{"compound": "a single In adatom on Al(100)", "method": "r²SCAN+rVV10", "adatom–Al bond length (shortest) at the lowest-barrier diffusion transition state [angstrom]": 2.89, "transition-state height above the clean surface's topmost atom, for the lowest-barrier hop [angstrom]": 2.42, "absolute value of the Hirshfeld-projected spin moment on the adatom, easiest-hop TS [μB]": 0.00}